Within SevenNet-0 (machine-learned potential), a neutral Ni antisite on the B site in dinickel boride (I4/mcm) (24-atom supercell, B-rich conditions) is found to have a formation energy E$_f$ of 2.3 eV. Within LDA, a freestanding sheet of cadmium dichloride (P$\bar{4}$m2) (3-layer) is found to have a directional harmonic mean hole mass ⟨1/m$_h$*⟩⁻¹ of 0.974 m_0.